Calculated properties

Within DFT-r2SCAN, the point defect C_i[0] in Co2PtCu5 (No. 65) (32-atom simulation cell) is found to have a largest shift of a host atom of 0.112 Å.